The reaction Mo(C6H6)2 → C12H11Mo* + H* (by C-H scission) on bare (001) face of TiSi<sub>2</sub> in the C54 structure (Strukturbericht notation) (surface cell area 1.57 nm², p = 10 Pa) was studied in transition-state theory on r²SCAN+rVV10 (remark: this method missed its lab check on sticking probabilities; a lower, reacted state exists; a structure isn't fully relaxed; the saddle may be that of another motion; the slab has a lower form), where its log₁₀ of the net reaction rate per surface site (s⁻¹) at 150 °C, side reactions ignored equals -7.2, its log₁₀ of the net reaction rate per surface site (s⁻¹) at 250 °C, side reactions ignored equals -5.7, its log₁₀ of the net reaction rate per surface site (s⁻¹) at 350 °C, side reactions ignored equals -4.7 and its log₁₀ of the net reaction rate per surface site (s⁻¹) at 450 °C, side reactions ignored equals -3.9.
Within r²SCAN+rVV10//rev-vdW-DF2, the reaction AlCpI* → Al(Cp)* + I* on Al/Sc-terminated Al3Sc(111) (remark: the same calculation in rev-vdW-DF2 missed its lab check) is found to have a barrier height from the adsorbed reactant to the transition state of 0.06 eV.
Within PBEsol on r²SCAN geometries, the model's 35 O atoms bonded to four Hf in the amorphous HfO2 in a stack of amorphous HfO<sub>2</sub> sandwiched between TiN(001) electrodes with 5.2 additional O atoms/nm² (remark: atoms' shifts narrowly missed their lab check; one small model of the interface; the stack has a lower, rebuilt form; the shift's zero is unsure by a few tenths of an eV) is found to have an average O 1s binding energy shift without final-state screening, with zero at the mean line in amorphous HfO<sub>2</sub> at a distance of 3 to 5.5 Å from the metal of 0.10 eV, a lowest O 1s binding energy shift without final-state screening, with zero at the mean line in amorphous HfO<sub>2</sub> at a distance of 3 to 5.5 Å from the metal of -0.34 eV and a maximum O 1s initial-state CLS with respect to the average line position 3–5.5 Å from the metal in a-HfO<sub>2</sub> of 0.57 eV.
Within scalar-relativistic CCSD(T), the isolated neutral In–Pb diatomic system (lowest-energy electronic solution found, head-on encounter, energy as E<sub>CM</sub>) (remark: not checked against measurements; lacks spin-orbit coupling, which matters here) is found to have a distance of closest approach at 1 eV of 2.182 Å, a distance of closest approach at 3 eV of 2.043 Å, a distance of closest approach at 10 eV of 1.813 Å, a distance of closest approach at 30 eV of 1.566 Å and a distance of closest approach at 100 eV of 1.288 Å.
Within binary-encounter-Bethe (BEB) theory on Hartree-Fock orbitals with an ωB97M-V threshold, gaseous NbO(OH)3 (name: trihydroxooxoniobium) (remark: not checked against measurements; Hartree-Fock's electronic state may differ from DFT's) is found to have a total ionisation cross section σ<sub>ion</sub> for 12 eV electrons of 0.0346 Å², a total ionisation cross section σ<sub>ion</sub> for 15 eV electrons of 0.732 Å², a total ionisation cross section σ<sub>ion</sub> for 20 eV electrons of 2.67 Å², a total ionisation cross section σ<sub>ion</sub> for 30 eV electrons of 5.92 Å², a total ionisation cross section σ<sub>ion</sub> for 50 eV electrons of 9.02 Å² and a total ionisation cross section σ<sub>ion</sub> for 70 eV electrons of 10.2 Å².
gaseous BH2(NMe3) (name: dihydrido(trimethylamine)boron) was studied in binary-encounter-Bethe (BEB) theory on Hartree-Fock orbitals with an ωB97M-V threshold (remark: not checked against measurements), where its maximum total electron-impact ionization cross section equals 13.6 Å² and its electron ionization (EI) cross-section peak energy equals 71 eV.
Within r²SCAN+rVV10, a 4-layer stack of InSe in AbbA CaaC AccA CaaC stacking (sites lettered from the bottom, anions in capitals) (remark: not checked against measurements) is found to have a contribution of layer 1 from the bottom to the conduction band minimum of 21 %, a contribution of layer 2 from the bottom to the conduction band minimum of 30 %, a contribution of layer 3 from the bottom to the conduction band minimum of 30 % and a contribution of layer 4 from the bottom to the conduction band minimum of 19 %.
Mg on the In site in InP (q = -1, n<sub>def</sub> = 1 × 10²⁰ cm⁻³, no scattering by free carriers) was studied in HSE06 (partly with r²SCAN force constants) + T-matrix and Boltzmann transport (remark: the same calculation in r2SCAN missed its lab check on dopants that give free carriers; the defect's scattering is probably a little low; the change in the bonds probably reaches beyond the atoms calculated), where its lattice thermal conductivity at 300 K with a boundary scattering length of 20 nm equals 4.05 W/m·K, its lattice thermal conductivity at 300 K with a boundary scattering length of 100 nm equals 9.33 W/m·K and its lattice thermal conductivity at 300 K with a boundary scattering length of 1000 nm equals 20.4 W/m·K.